Computed values

Crystal	Space group	System	Theory	Remark	Result
GaPtNb	F-43m, No. 216	-	vdW-DF3-opt1	-	m_e* 0.10 mₑ
PbFrF3	R3c, No. 161	-	r²SCAN	-	formation energy from the elements -2.68 eV/atom
hafnium germanate	Pmn2_1, No. 31	-	MACE-MPA-0 (machine-learned potential)	-	lowest ω_opt(Γ) (< 0 if imaginary) -101.5 1/cm
Mo4Nb	R-3m, No. 166	-	HISS	-	lowest ω_opt(Γ) (< 0 if imaginary) 223.8 1/cm
Rh3NbTi2	P4/mmm, No. 123	-	vdW-DF3-opt1	-	DOS within ~0.2 eV of E_F 1.001 states/eV per atom
Al3NiMg2	P6_3/mmc, No. 194	-	EAM (force field)	-	isotropic shear modulus μ (Hill approximation) 26.28 GPa; Hill-averaged Young's modulus 71.38 GPa; elastic tensor component C11 116.7 GPa; elastic tensor component C12 63.66 GPa; elastic tensor component C13 67.97 GPa; elastic tensor component C33 120.6 GPa
Sc3NaK2Se6	Cm, No. 8	-	r²SCAN	doubtful	harmonic mean of the directional hole effective masses 0.467 mₑ
KYSSe	R3m	-	GGA-PBEsol	-	lowest ω_opt(Γ) (< 0 if imaginary) 104.3 1/cm
ZnCuAgSiSe4	I-4, No. 82	under biaxial strain of -0.5% in the (100) plane	PET-MAD-S 1.6 (machine-learned potential)	-	volume 22.5 Å^3/atom
Sn2Ru3CoMn2	Fmmm, No. 69	-	MACE-MPA-0 (machine-learned potential)	-	isotropic shear modulus μ (Hill approximation) 91.85 GPa; Hill-averaged Young's modulus 238.1 GPa; maximum zone-centre vibrational frequency of the computational cell 260.1 1/cm; alloy formation enthalpy from the P4/mmm parent compounds MnCo2Sn and MnRu2Sn 29.44 meV per atom; Voigt-Reuss-Hill Poisson ratio ν_VRH 0.296; polycrystalline longitudinal sound velocity 5.672 km/s
Pt10RhIr	C2/m, No. 12	under biaxial strain of +1.5% in the (001) plane	r²SCAN	-	lattice parameter a 7.942 angstrom; unit cell dimension b 7.944 angstrom; c 6.118 angstrom; volumetric mass density 20.43 g/cm3; mean nearest-neighbor separation 2.750 angstrom; shortest Ir–neighbor distance in the first coordination shell 2.744 angstrom
ZnIn3BiTe4	P1	-	PET-OMat-S+D3(BJ) (machine-learned potential)	-	formation energy from the elements -0.22 eV/atom
ZnCu6Au	P4/mmm, No. 123	keeping the NiCu6Zn lattice	r²SCAN	-	mean nearest-neighbor separation 2.490 angstrom; average nearest-neighbor distance at the 12-coordinate Au site 2.563 angstrom
AlY3N	Pm-3m, No. 221	under biaxial strain of +1.6% in the (111) plane	r²SCAN+rVV10	-	DOS within ~0.2 eV of E_F 0.406 states/eV per atom; energy relative to the unstrained structure 7.091 meV per atom; mean biaxial stress (tension positive) 3.220 GPa
RhLiRbCsBr6	P3m1, No. 156	under biaxial strain of -1.5% in the (11-20) plane	GGA-PBEsol	-	total (electronic + ionic) dielectric constant 8.3
InKC2O6	R-3, No. 148	-	SevenNet-0 (machine-learned potential)	-	bulk modulus 41 GPa
Ga2BaAs2O7	R32, No. 155	-	r²SCAN	-	formation energy from the elements -2.02 eV/atom
BaSrSnTe3	C2/m	-	HSE	-	theoretical E_gap 1.92 eV
TiHf2N3	I4/mmm, No. 139	-	DFT-LDA	-	theoretical E_gap 0.00 eV
PbCuNi2	I4/mmm, No. 139	-	PET-OMat-S (machine-learned potential)	-	bulk modulus 128 GPa
TiSi4C5	P3m1, No. 156	-	SCAN+rVV10	-	m_e* 1.03 mₑ
CuNaS	P6_3/mmc, No. 194	-	HSE	-	theoretical minimum direct band gap 1.474 eV; harmonic mean of the directional hole effective masses 0.346 mₑ; isotropic shear modulus μ (Hill approximation) 25.95 GPa; Hill-averaged Young's modulus 66.01 GPa; elastic tensor component C11 134.7 GPa; elastic tensor component C12 61.49 GPa
Mg2HgZnTe4	P3m1	-	r²SCAN	-	volume 32.9 Å^3/atom
CuSrLiF6	P312, No. 149	uniaxial strain ε = +2.25% along [1-100]	GGA-PBEsol	without LO-TO splitting	highest optical phonon frequency at Γ 494 1/cm
barium aluminum tantalate	Fm-3m, No. 225	uniaxial strain ε = +1% along [001]	GGA-PBEsol	-	lowest ω_opt(Γ) (< 0 if imaginary) 132.6 1/cm; average κ_L at 300 K 8.419 W m⁻¹ K⁻¹; phonon thermal conductivity κ_ph in the plane normal to c at 300 K 8.583 W m⁻¹ K⁻¹; c-axis lattice thermal conductivity at 300 K 8.091 W m⁻¹ K⁻¹; average κ_L at 300 K (isotopically pure) 8.449 W m⁻¹ K⁻¹
Ni2PtPdGeSi	P4mm, No. 99	uniaxial strain ε = -1.6% along [110]	r²SCAN	without LO-TO splitting	highest optical phonon frequency at Γ 415 1/cm
Hf2S3Se	P-3m1	-	rVV10	-	formation energy from the elements -1.59 eV/atom
CuNiY2	Amm2, No. 38	-	GGA-PBEsol	-	DOS within ~0.2 eV of E_F 0.685 states/eV per atom; Fermi-surface average of v_F 3.957 10⁵ m/s; isotropic shear modulus μ (Hill approximation) 26.43 GPa; Hill-averaged Young's modulus 71.38 GPa; polarization-averaged intraband plasma energy 3.899 eV; (ρλ)_avg over directions 14.87 10⁻¹⁶ Ω m²
Al3Pd	P2_1/m, No. 11	-	GGA-PBEsol	-	ρ(300 K) 12.1 μΩ·cm
ScNa3P2O8	C2/m, No. 12	-	mTASK	-	harmonic mean of the directional hole effective masses 3.211 mₑ
Al4P2AsSb	P3m1	-	GGA-PBEsol	-	volume 23.0 Å^3/atom
Ga6InAs5Sb2	Imm2, No. 44	4.5 GPa	HSE	-	theoretical minimum direct band gap 0.940 eV